First-principles data

[hybrid DFT (HSE06)] rhombohedral antimony triiodide (R3̄): formation energy = -0.4 eV/atom; vs lab value: formation enthalpy = -100 kJ/mol (BiI3 type)